HSE06 hybrid DFT run on monoclinic HfO₂, titanium–indium defect pair (Ti(Hf)–In(Hf)), lowest-energy configuration for each charge state (remark: the pair may not be bound; its two charges lie on unlike sites or axes; not checked against measurements) finished: (-2/-3) level relative to the valence band maximum = 5.48 eV, linear pressure coefficient of ε(-2/-3) − E_VBM = 34 meV/GPa, pressure derivative of the (-2/-3) level depth below the conduction-band minimum = -33 meV/GPa
HSE06 hybrid DFT run on HfSiO4 (I41/amd), Sb on Hf's site, net spin 0 μB at charge -3 and 1 μB at charge -4 (remark: one charge is never the lowest (negative U)) finished: (-3/-4) level relative to the valence band maximum = 6.71 eV, (-3/-4) level's depth below the conduction band minimum = 0.53 eV
DD-PBE0 on r2SCAN geometries run on an extra Mo atom in amorphous Ga2O3, mean over cells' lowest sites (remark: not checked against measurements; a learned potential made the glass; charge or spin leaves the guest in some cells; an electronic state is unsure; this method may prefer other sites) finished: (+5/+3) level relative to the valence band maximum = 2.76 eV
HSE06 hybrid DFT run on rutile GeO₂, germanium-site chromium (Cr(Ge)), μ_tot(q = +1) = 1 μB, μ_tot(q = 0) = 2 μB finished: (+1/0) level relative to the valence band maximum = 0.21 eV, (+1/0) level's depth below the conduction band minimum = 3.57 eV
r2SCAN meta-GGA run on 4H-SiC (P63mc), As on Si's site next to Sc on Si's site, in its lowest form at each charge (remark: not checked against measurements) finished: (+1/0) level relative to the valence band maximum = 0.00 eV, linear pressure coefficient of ε(+1/0) − E_VBM = 3 meV/GPa, pressure derivative of the (+1/0) level depth below the conduction-band minimum = -1 meV/GPa
HISS run on alpha-Al2O3 (R-3c), interstitial Fe, net spin 0 μB at charge +2 and 1 μB at charge +1, in a metastable form at charge +1 (remark: the spin is unsure; a lower electronic state was found; this method missed its lab check) finished: (+2/+1) level relative to the valence band maximum = 5.60 eV, (+2/+1) level's depth below the conduction band minimum = 3.85 eV
r2SCAN meta-GGA run on beta-Ga₂O₃, native oxygen interstitial (Oᵢ), total magnetic moment 0 μB for q = 0 and 1 μB for q = -1, metastable configuration at q = 0 (remark: one charge is never the lowest (negative U); this method missed its lab check) finished: (0/-1) level relative to the valence band maximum = 2.37 eV, (0/-1) level's depth below the conduction band minimum = 0.66 eV
DD-RSH-CAM run on YAG (Y₃Al₅O₁₂), yttrium-site calcium (Ca(Y)) (remark: a lower state may be missing; a charge may not be stable; the carriers may be the host's own; the host's gap may be too wide; this method missed its lab check) finished: (+1/0) level relative to the valence band maximum = 1.87 eV, (+1/0) level's depth below the conduction band minimum = 6.21 eV
DD-RSH-CAM run on InAl₃As₄ (P-43m), fluorine interstitial defect (Fᵢ), ordered alloy (remark: a lower state may be missing; this method missed its lab check) finished: (+1/-1) level relative to the valence band maximum = 0.37 eV, (+1/-1) level's depth below the conduction band minimum = 1.88 eV
r2SCAN with HSE06 band edges run on InAl3P4 (P-43m), C on Al's site, an ordered alloy (remark: the host's gap may be too narrow; this method missed its lab check) finished: (+1/0) level relative to the valence band maximum = 1.48 eV, (+1/0) level's depth below the conduction band minimum = 0.93 eV, (0/-1) level relative to the valence band maximum = 1.83 eV, (0/-1) level's depth below the conduction band minimum = 0.57 eV
r2SCAN with HSE06 band edges run on HfZrO4 (P21), Pb on Hf's site, an ordered alloy (remark: spin-orbit coupling matters here, and is left out; the host's gap may be too narrow) finished: (0/-2) level relative to the valence band maximum = 2.98 eV, (0/-2) level's depth below the conduction band minimum = 2.72 eV
HSE06 hybrid DFT run on c-Si, sodium–gold defect pair (Naᵢ–Au(Si)), lowest-energy configuration for each charge state (remark: the spin is unsure) finished: (+1/0) level relative to the valence band maximum = 0.29 eV, linear pressure coefficient of ε(+1/0) − E_VBM = -6 meV/GPa, pressure derivative of the (+1/0) level depth below the conduction-band minimum = -12 meV/GPa
DD-RSH-CAM run on GaAl7N8 (Cm), Pd on Al's site, an ordered alloy, on the 2a site with 4 N neighbours at a mean 1.90 Å (remark: less sure for a partly filled d or f shell) finished: (-1/-2) level relative to the valence band maximum = 4.06 eV, (-1/-2) level's depth below the conduction band minimum = 1.93 eV, (-2/-3) level relative to the valence band maximum = 5.14 eV, (-2/-3) level's depth below the conduction band minimum = 0.85 eV
r2SCAN+rVV10 with HSE06 band edges run on Ge4Se3S (P-1), Re on Ge's site, an ordered alloy, on the 2i site with 1 S + 2 Se neighbours at a mean 2.53 Å (remark: spin-orbit coupling matters here, and is left out; less sure for a partly filled d or f shell) finished: (+1/0) level relative to the valence band maximum = 0.21 eV, (+1/0) level's depth below the conduction band minimum = 1.24 eV, (0/-1) level relative to the valence band maximum = 0.53 eV, (0/-1) level's depth below the conduction band minimum = 0.93 eV
r2SCAN+rVV10 with HSE06 band edges + a hydrogenic model with r2SCAN's band mass run on BiSbTe₃ (P2/m), silver interstitial defect (Agᵢ), ordered alloy (remark: an unsure finite-size correction; a lower state may be missing; spin-orbit coupling matters here, and is left out; less sure for a partly filled d or f shell; this method missed its lab check) finished: (+1/0) level relative to the valence band maximum = 0.60 eV, (+1/0) level's depth below the conduction band minimum = 0.00 eV
DD-r2SCAN run on cubic BAs (F-43m), boron-site scandium (Sc(B)), μ_tot(q = +1) = 1 μB, μ_tot(q = 0) = 0 μB (remark: it has rearranged away from the named sites) finished: (+1/0) level relative to the valence band maximum = 0.15 eV, (+1/0) level's depth below the conduction band minimum = 1.73 eV
HSE06 hybrid DFT run on Pt atom adsorbed on the surface of a freestanding 1T-HfSe₂ monolayer (remark: such values missed their lab check) finished: (0/-1) level relative to the valence band maximum = 1.37 eV, (0/-1) level's depth below the conduction band minimum = -0.01 eV, (0/-1) charge transition level relative to the vacuum level = -4.77 eV
HSE06 hybrid DFT run on α-quartz SiO₂, oxygen–hafnium defect pair (Oᵢ–Hf(Si)), lowest-energy configuration for each charge state (remark: not checked against measurements) finished: (-1/-2) level relative to the valence band maximum = 4.22 eV
HSE06 on r2SCAN geometries run on Ir atom dissolved interstitially in amorphous AlN, averaged over the lowest-energy site in each cell (remark: not checked against measurements; a learned potential made the glass) finished: (+1/0) level relative to the valence band maximum = 1.44 eV, (0/-1) level relative to the valence band maximum = 1.98 eV
G0W0@r2SCAN + r2SCAN relaxation energies run on trigonal YOF, yttrium-site bismuth (Bi(Y)) (remark: spin-orbit coupling matters here, and is left out; the carriers may be the host's own; a charge may not be stable; the host's gap may be too narrow; not converged with the cell's size; not checked against measurements) finished: (+2/+1) level relative to the valence band maximum = 1.26 eV
r2SCAN+rVV10 on r2SCAN geometries run on zinc interstitial in amorphous SiBCN with 8% hydrogen, averaged over the lowest-energy site in each cell (remark: not checked against measurements; the glass is a bond-switching model; the guest binds to a flaw of the glass in some cells; charge or spin leaves the guest in some cells; a charge between them is left out, as it didn't stay on the guest) finished: (+2/0) level relative to the valence band maximum = 0.18 eV
HSE06 hybrid DFT run on MgO (Fm-3m), oxygen-site carbon (C(O)) (remark: an unsure finite-size correction; the carriers may be the host's own; a charge may not be stable; the host's gap may be too narrow) finished: (+6/+4) level relative to the valence band maximum = 0.36 eV
r2SCAN with HSE06 band edges run on ScAl7N8 (Cm), interstitial Ar, an ordered alloy (remark: the carriers may be the host's own; a lower state may be missing; a charge may not be stable; the host's gap may be too narrow; not converged with the cell's size) finished: (+1/0) level relative to the valence band maximum = 1.93 eV, (+1/0) level's depth below the conduction band minimum = 3.42 eV
HSE06 hybrid DFT run on ZrSiO₄ (I4₁/amd), silicon-site boron (B(Si)) (remark: the host's gap may be too narrow; not checked against measurements) finished: (+1/-1) level relative to the valence band maximum = 1.15 eV, (+1/-1) level's depth below the conduction band minimum = 5.31 eV
dielectric-dependent range-separated hybrid r2SCAN run on interstitial Mo inside the layer in free-standing monolayer 2H-WS2 (remark: the same atoms are lower as another defect; such values missed their lab check) finished: (+1/0) level relative to the valence band maximum = 0.56 eV, (+1/0) level's depth below the conduction band minimum = 2.37 eV, (+1/0) charge transition level relative to the vacuum level = -5.88 eV, (0/-1) level relative to the valence band maximum = 2.62 eV, (0/-1) level's depth below the conduction band minimum = 0.31 eV, (0/-1) charge transition level relative to the vacuum level = -3.81 eV
DD-RSH-CAM run on alpha-TeO₂, copper interstitial defect (Cuᵢ) (remark: a lower state may be missing; less sure for a partly filled d or f shell; the carriers may be the host's own; a charge may not be stable; the host's gap may be too wide; this method missed its lab check) finished: (+3/+2) level relative to the valence band maximum = 0.31 eV
HSE06 hybrid DFT run on monoclinic ZrO₂, vacancy–yttrium defect pair (v(O)–Y(Zr)), lowest-energy configuration for each charge state (remark: not checked against measurements) finished: (0/-1) level relative to the valence band maximum = 4.51 eV, linear pressure coefficient of ε(0/-1) − E_VBM = 3 meV/GPa, pressure derivative of the (0/-1) level depth below the conduction-band minimum = -6 meV/GPa
HISS run on hexagonal La2O3 (P-3m1), Ge on La's site, net spin 0 μB at charge -1 and 1 μB at charge -2 (remark: one charge is never the lowest (negative U); this method missed its lab check) finished: (-1/-2) level relative to the valence band maximum = 5.45 eV, (-1/-2) level's depth below the conduction band minimum = 0.44 eV
HSE06 hybrid DFT run on zinc-blende BP (F-43m), boron-site calcium (Ca(B)) (remark: not checked against measurements) finished: (0/-1) level relative to the valence band maximum = 1.42 eV, (0/-1) level's depth below the conduction band minimum = 0.54 eV
r2SCAN with HSE06 band edges run on MgZnO₂ (Pmc2₁), zinc-site iron (Fe(Zn)), ordered alloy (remark: less sure for a partly filled d or f shell; the host's gap may be too narrow; this method missed its lab check) finished: (+1/0) level relative to the valence band maximum = 3.25 eV, (+1/0) level's depth below the conduction band minimum = 0.62 eV
DD-r2SCAN run on ZnTe (F-43m), missing zinc atom (v(Zn)), lowest-energy configuration for each charge state (remark: not checked against measurements) finished: (-1/-2) level relative to the valence band maximum = 0.54 eV, linear pressure coefficient of ε(-1/-2) − E_VBM = -4 meV/GPa, pressure derivative of the (-1/-2) level depth below the conduction-band minimum = 110 meV/GPa
DD-r2SCAN run on InGaZnO₄ (P2/m), vacancy–nitrogen defect pair (v(Zn)–N(O)), ordered cation sublattice, O site of 3 In, 1 Zn neighbours (average 2.12 Å), on e⁻ capture the O site of 2 Ga, 2 Zn neighbours (average 1.99 Å), net spin 0 μB in the +3 state and 1 μB in the +2 state (remark: it has rearranged away from the named sites; the same atoms are lower as another defect; an unsure charge correction) finished: (+3/+2) level relative to the valence band maximum = 2.13 eV, (+3/+2) level's depth below the conduction band minimum = 1.95 eV